First-principles data

r²SCAN run on PtCaGe (101) surface in #62 finished: E_surf = 0.79 J/m^2
r²SCAN run on Zr₂Sr₃O₇ (100) surface in #139 finished: E_surf = 1.06 J/m^2